With DFT (LDA), we obtain for NCl (F-43m) (remark: doubtful: it includes the strain energy of another functional's geometry) an energy relative to the P-1 structure of 2434 meV/atom.